Calculations on MgScIrNi (space group F-43m) with HISS yield a calculated band gap of 0.00 eV.
Calculations on Al2CS (space group P-4m2) (pressurized to 4.5 GPa) with M11 yield a calculated band gap of 5.83 eV.